First-principles data

According to r2SCAN+rVV10//rev-vdW-DF2, the reaction Rh(C2H4)2(acac)* → Rh(C2H4)(acac)* + C2H4* on Rh(111) precovered with 10.2 O per nm² (1.57 nm² cell, acac: acetylacetonate) (remark: the same calculation in rev-vdW-DF2 missed its lab check on clean surfaces' barriers; the energy of spin polarization is rev-vdW-DF2's; any barrier to entering the layer is left out; the slab's lower magnetic state isn't used) has an energy of the transition state relative to the gas-phase reactant of -0.58 eV.